compound	space group	theory	result
PaBiSi<sub>2</sub>O<sub>8</sub>	I-4m2, tetragonal	r²SCAN	mean Bader atomic volume of bismuth 15.3 Å^3; mean Bader atomic volume of protactinium 14.9 Å^3; mean Bader atomic volume of silicon 2.9 Å^3; mean Bader atomic volume of oxygen 14.7 Å^3
C11H16N4O5	P21	r2SCAN+rVV10	mean Bader atomic volume of carbon 7.4 Å^3; mean Bader atomic volume of hydrogen 4.8 Å^3; mean Bader atomic volume of oxygen 17.4 Å^3; mean Bader atomic volume of nitrogen 14.0 Å^3
CuCaGe<sub>3</sub>	P2/m, monoclinic	r²SCAN	mean Bader atomic volume of calcium 13.8 Å^3; mean Bader atomic volume of copper 15.6 Å^3; mean Bader atomic volume of germanium 22.2 Å^3
Ga<sub>3</sub>Sc<sub>4</sub>	R-3, rhombohedral	r²SCAN	mean Bader atomic volume of scandium 12.8 Å^3; mean Bader atomic volume of gallium 28.3 Å^3
C<sub>14</sub>H<sub>18</sub>N<sub>4</sub>Se<sub>2</sub>	P-1, triclinic	r2SCAN+rVV10	mean Bader atomic volume of carbon 9.5 Å^3; mean Bader atomic volume of hydrogen 6.3 Å^3; mean Bader atomic volume of nitrogen 13.4 Å^3; mean Bader atomic volume of selenium 29.8 Å^3
Bi<sub>2</sub>InPd<sub>8</sub>	Immm, orthorhombic	r²SCAN	mean Bader atomic volume of palladium 17.3 Å^3; mean Bader atomic volume of indium 14.7 Å^3; mean Bader atomic volume of bismuth 21.0 Å^3
HgCd4F10	R-3m	r²SCAN	mean Bader atomic volume of mercury 17.0 Å^3; mean Bader atomic volume of cadmium 13.7 Å^3; mean Bader atomic volume of fluorine 12.7 Å^3
PdTe2Se4I2	P-1	r2SCAN+rVV10	mean Bader atomic volume of palladium 20.7 Å^3; mean Bader atomic volume of tellurium 29.1 Å^3; mean Bader atomic volume of selenium 29.9 Å^3; mean Bader atomic volume of iodine 40.7 Å^3
ScU<sub>3</sub>Sb<sub>5</sub>	P6<sub>3</sub>/mcm, hexagonal	r2SCAN+rVV10	mean Bader atomic volume of uranium 22.8 Å^3; mean Bader atomic volume of scandium 11.8 Å^3; mean Bader atomic volume of antimony 30.7 Å^3
Ni<sub>4</sub>CaGe	Cmmm, orthorhombic	r²SCAN	mean Bader atomic volume of calcium 12.2 Å^3; mean Bader atomic volume of nickel 13.6 Å^3; mean Bader atomic volume of germanium 16.1 Å^3
Ir<sub>2</sub>Mg<sub>5</sub>Sr	Immm, orthorhombic	r²SCAN	mean Bader atomic volume of strontium 21.3 Å^3; mean Bader atomic volume of magnesium 9.5 Å^3; mean Bader atomic volume of iridium 54.1 Å^3
MoW	P4/nmm, tetragonal	r²SCAN	mean Bader atomic volume of tungsten 16.5 Å^3; mean Bader atomic volume of molybdenum 15.1 Å^3
Zn<sub>2</sub>IrNi<sub>9</sub>	P4/mmm, tetragonal	r²SCAN	mean Bader atomic volume of nickel 10.8 Å^3; mean Bader atomic volume of iridium 15.8 Å^3; mean Bader atomic volume of zinc 10.5 Å^3
HfPu<sub>3</sub>Tl<sub>3</sub>Te<sub>8</sub>	R-3m, rhombohedral	r2SCAN+rVV10	mean Bader atomic volume of thallium 32.5 Å^3; mean Bader atomic volume of plutonium 23.4 Å^3; mean Bader atomic volume of hafnium 15.5 Å^3; mean Bader atomic volume of tellurium 43.9 Å^3
Bi<sub>3</sub>TeSe<sub>3</sub>	P2<sub>1</sub>/m, monoclinic	r2SCAN+rVV10	mean Bader atomic volume of bismuth 26.2 Å^3; mean Bader atomic volume of tellurium 34.9 Å^3; mean Bader atomic volume of selenium 36.3 Å^3
NpYLi<sub>2</sub>Te<sub>4</sub>	P2/m, monoclinic	r2SCAN+rVV10	mean Bader atomic volume of lithium 4.3 Å^3; mean Bader atomic volume of yttrium 16.4 Å^3; mean Bader atomic volume of neptunium 23.3 Å^3; mean Bader atomic volume of tellurium 46.3 Å^3
Pt<sub>6</sub>Mg<sub>8</sub>Sc	R-3, rhombohedral	r²SCAN	mean Bader atomic volume of scandium 10.9 Å^3; mean Bader atomic volume of magnesium 6.4 Å^3; mean Bader atomic volume of platinum 36.2 Å^3
Fe<sub>5</sub>Y<sub>3</sub>O<sub>12</sub> garnet	-	r2SCAN+U	mean Bader atomic volume of yttrium 12.1 Å^3; mean Bader atomic volume of iron 8.7 Å^3; mean Bader atomic volume of oxygen 13.2 Å^3
GaCu<sub>2</sub>Mg<sub>2</sub>	Immm, orthorhombic	r²SCAN	mean Bader atomic volume of magnesium 6.6 Å^3; mean Bader atomic volume of copper 22.4 Å^3; mean Bader atomic volume of gallium 22.5 Å^3
Ag2Br2F	Pnma	r²SCAN	mean Bader atomic volume of silver 18.3 Å^3; mean Bader atomic volume of bromine 30.0 Å^3; mean Bader atomic volume of fluorine 15.1 Å^3
In<sub>2</sub>Rh<sub>4</sub>CrMg	P4/mmm, tetragonal	r²SCAN	mean Bader atomic volume of magnesium 5.2 Å^3; mean Bader atomic volume of chromium 10.7 Å^3; mean Bader atomic volume of rhodium 19.2 Å^3; mean Bader atomic volume of indium 15.0 Å^3
VScO<sub>4</sub>	P2/c, monoclinic	r²SCAN	mean Bader atomic volume of scandium 8.3 Å^3; mean Bader atomic volume of vanadium 6.3 Å^3; mean Bader atomic volume of oxygen 11.6 Å^3
Al<sub>3</sub>PdCa<sub>2</sub>	P6<sub>3</sub>/mmc, hexagonal	r²SCAN	mean Bader atomic volume of calcium 14.0 Å^3; mean Bader atomic volume of palladium 30.9 Å^3; mean Bader atomic volume of aluminum 20.5 Å^3
InIr<sub>6</sub>Ti<sub>5</sub>	Cmmm, orthorhombic	r²SCAN	mean Bader atomic volume of titanium 8.9 Å^3; mean Bader atomic volume of iridium 20.6 Å^3; mean Bader atomic volume of indium 14.0 Å^3
ScCaGe<sub>2</sub>	Amm2, orthorhombic	r²SCAN	mean Bader atomic volume of calcium 13.7 Å^3; mean Bader atomic volume of scandium 13.7 Å^3; mean Bader atomic volume of germanium 29.5 Å^3
Ir<sub>3</sub>NiCa<sub>2</sub>As<sub>4</sub>	P-4m2, tetragonal	r²SCAN	mean Bader atomic volume of calcium 13.2 Å^3; mean Bader atomic volume of nickel 14.2 Å^3; mean Bader atomic volume of iridium 22.1 Å^3; mean Bader atomic volume of arsenic 17.9 Å^3
NpU<sub>3</sub>Rb<sub>2</sub>O<sub>12</sub>	C2/m, monoclinic	r2SCAN+U	mean Bader atomic volume of rubidium 31.3 Å^3; mean Bader atomic volume of uranium 14.9 Å^3; mean Bader atomic volume of neptunium 15.7 Å^3; mean Bader atomic volume of oxygen 17.7 Å^3
LuPrO<sub>3</sub> perovskite	-	r²SCAN	mean Bader atomic volume of praseodymium 17.5 Å^3; mean Bader atomic volume of lutetium 11.5 Å^3; mean Bader atomic volume of oxygen 14.4 Å^3
Na<sub>6</sub>OCl<sub>4</sub>	R-3c, rhombohedral	r²SCAN	mean Bader atomic volume of sodium 9.5 Å^3; mean Bader atomic volume of oxygen 19.4 Å^3; mean Bader atomic volume of chlorine 37.9 Å^3
AuZr<sub>4</sub>GeC<sub>2</sub>	P-6m2, hexagonal	r²SCAN	mean Bader atomic volume of zirconium 13.5 Å^3; mean Bader atomic volume of gold 26.6 Å^3; mean Bader atomic volume of germanium 24.5 Å^3; mean Bader atomic volume of carbon 14.7 Å^3
NbLiTeO<sub>6</sub>	R3, rhombohedral	r²SCAN	mean Bader atomic volume of lithium 3.0 Å^3; mean Bader atomic volume of niobium 8.9 Å^3; mean Bader atomic volume of tellurium 8.2 Å^3; mean Bader atomic volume of oxygen 13.7 Å^3
CdYCsTe<sub>3</sub>	Cmcm, orthorhombic	r2SCAN+rVV10	mean Bader atomic volume of cesium 39.3 Å^3; mean Bader atomic volume of yttrium 16.6 Å^3; mean Bader atomic volume of cadmium 22.2 Å^3; mean Bader atomic volume of tellurium 47.9 Å^3